amorphous 1:4:1 indium-gallium-zinc oxide, O atom (bonded to 1 In, 1 Ga and 1 Zn; 2.84 Å from the defect) at an O vacancy (charge +2; the missing O was bonded to 2 Ga and 1 Zn; nearest metals Ga at 2.2 Å, Zn at 2.5 Å, Ga at 2.9 Å, Ga at 3.0 Å and Ga at 3.2 Å) by LAK on r2SCAN geometries (remark: such values missed their lab check; a learned potential made the glass; includes a lasting rearrangement of the glass) => C_Q (e²qQ/h) of ¹⁷O 4.87 MHz
Hf0.75Zr0.25O2 + 6.25 at.% Gd (cation basis), orthorhombic Pbca, antipolar, with 1.56% of O sites empty to balance the dopant charge, no applied stress, one SQS realization with cell contents Hf23Zr7Gd2O63 by r2SCAN+rVV10 => effective coordination of Gd atoms 6.9, average bond distance of Gd to its bonded neighbors 2.316 angstrom, effective coordination of Hf atoms 6.7, average bond distance of Hf to its bonded neighbors 2.128 angstrom, effective coordination of Zr atoms 6.6, average bond distance of Zr to its bonded neighbors 2.143 angstrom
clean β-Si3N4(0001) surface, C atom (bonded to 4 F) of intact adsorbed CF4, at a coverage of 0.67/nm² by r2SCAN ΔSCF on r2SCAN+rVV10 geometries (remark: not checked against measurements; the surface is metastable, as it has a lower form; at best metastable, as a reacted form is lower; less sure, as electrons probably drifted into a level that the hole pulls down) => ΔBE(C 1s) vs. gas-phase CF4 (reference C bonded to 4 F) -0.52 eV, final-state component ΔE_final of the C 1s shift from C bonded to 4 F in CF4 gas -2.21 eV
theta-Al2O3 in C2/m, magnesium–magnesium complex (Mg_Al–Mg_Al), charge 0, spin 1, on the Al site with 6 O at a mean 1.93 Å and the Al site with 6 O at a mean 1.93 Å, about Ci symmetry, nucleus: O with 3 Al at 1.76 to 1.89 Å, 2.95 Å from the atom with the most spin, mean of 2 alike by HSE06 => l = 1 component of the spin population in the atom's PAW sphere 0.025 electrons
surface obtained by adding 1.2 O atoms per nm² to bare Al(111), recoil ejection of Al from the surface, out-of-plane outward kick to Al, recoil energy 5.224 eV, surface bonds 9 Al-Al and 1 Al-O, 0.76 Å below the highest atom, 0.83 nm² cell, T 0 K, one MD run by r2SCAN molecular dynamics => change in potential energy ΔU at t = 75.3 fs 3.75 eV, change in potential energy ΔU at t = 93.3 fs 4.20 eV, change in potential energy ΔU at t = 120.3 fs 4.42 eV, change in potential energy ΔU at t = 150.3 fs 4.62 eV
dissociative electron attachment to gas-phase ScCl3(AsH3) giving ScCl2(AsH3)⁻ (a weakly bound complex of fragments) + Cl by PBE0-D3(BJ)//ωB97X-D3(BJ) (remark: not checked against measurements; another form is lower in this method) => thermodynamic threshold energy at 0 K 4.39 eV
GaN, nitrogen–aluminum complex (N_i–Al_Ga), charge +1, Cs symmetry, local vibrational mode: the highest of 6, mainly a stretch of N-N by HSE06 at r2SCAN's lattice => harmonic vibrational frequency 1578 1/cm
the second intermediate in the aqueous oxidation of the Si-Ge bond of SiF3-Ge(GeH3)3 (a cluster model of SiGe) by peracetic acid, 3 further explicit waters, etchant at 1 mol/L, multistep oxidation; at this point: adduct by ωB97M-V/SMD//B3LYP-D4 => Si-Ge WBO (bond to leaving group) 0.77, central Si atomic charge (IAO) 1.67 e, IAO charge on the leaving Ge -0.22 e
amorphous HfSiO4 network, reaction Si-O + NH3 → Si-NH2 + H-O of one molecule with one Si-O bond, a single typical 1.62 Å bond between the attacked Si (bound to 4 O) and the leaving O (bound to 2 Si, bond angle 133°) by r2SCAN+rVV10 (remark: a learned potential made the glass; other bonds change too) => zero-point energy correction to the pre-reaction complex energy (relative to the free gas and the empty glass) 0.13 eV
GaP, vacancy–zinc complex (V_P–Zn_Ga), charge +1, spin 1/2, about C3v symmetry, nucleus: P with 4 Ga at 2.36 Å, 5.79 Å from the atom with the most spin, mean of 6 alike by PBEsol on HSE06 geometries (remark: this charge is never the stable one) => N↑ − N↓ in the atom's Voronoi cell 0.005 electrons
AlN, silicon–silicon complex (Si_Al–Si_Al), charge state 0, C1 symmetry, close to Cs by PBEsol at r2SCAN's lattice => shortest Si–N bond length at the defect 1.721 angstrom, avg. Si–N separation (3 N neighbours, Si of the defect more distant from its closest N) 1.794 angstrom
gas-phase dissociative electron attachment e⁻ + Cr(CO)5(CNMe) → Cr(CO)4(CNMe)⁻ + CO, CNMe: methyl isocyanide by B2GP-PLYP-D3(BJ)//ωB97X-D3(BJ) (remark: not checked against measurements; the double hybrid and the other functionals disagree; spin-contaminated) => thermodynamic threshold energy at 0 K 1.02 eV
H2 adsorbed on the (10-15) surface of ruthenium precovered with 1.2 p-cymene per nm², 1.69 nm² cell, cymene: p-cymene by rev-vdW-DF2 (remark: this method missed its lab check on clean surfaces; an adsorbed state may be short-lived; it may split as it lands) => chemisorption or physisorption energy (negative if bound) -0.77 eV
N vacancy near the interface of SiO2 on the polar faces of Al0.25Ga0.75N, 5.8 Å deep in Al0.25Ga0.75N from interface 2, the N-polar (000-1) face of Al0.25Ga0.75N in contact with SiO2, coordinated by 2 Al and 2 Ga by r2SCAN (remark: one site in one model; one charge is only metastable; includes a wider rearrangement of the stack; the same calculation in HSE06 missed its lab check) => defect transition level (0/-1) above E_V of Al0.25Ga0.75N 2.96 eV
monoclinic HfO2 in P2_1/c, tantalum–aluminum complex (Ta_Hf–Al_Hf), lowest-energy structure taken separately for each charge by DD-r2SCAN (remark: the pair may not be bound; the supercell may bias an open shell's anisotropy; not checked against measurements) => lowest principal value of the force dipole tensor at defect charge q = -2, Fermi level at the top of the valence band (positive when it dilates the crystal) -16.5 eV, middle principal elastic dipole moment at charge -2, Fermi level at VBM (sign convention: positive expands the crystal) -0.3 eV, largest elastic dipole eigenvalue at charge -2, Fermi energy at the valence-band maximum (positive if the lattice expands) 3.5 eV
amorphous InGaZnO4 slab bearing 6.9 OH per square nanometer of surface, band of the O-H stretch of hydrogen-bonded OH bonded to Ga and In (one mode per cell) at the reacting site before the step O-GaMe2* + H2O → O-GaMe(OH)* + CH4 (earlier: GaMe3 binds at O-H and loses Me as CH4), simulation cell of 1.2 nm² by r2SCAN+rVV10 (remark: not checked against measurements; one small patch, and a learned potential made the glass) => IR intensity per cell with the field normal to the surface 6.3 km/mol